Computed values

formula  space group  system  theory  electron band mass [m_e]
ordered Si2.5Ge0.5N4  Cc  biaxially strained by +1% in the (001) plane  r²SCAN  0.49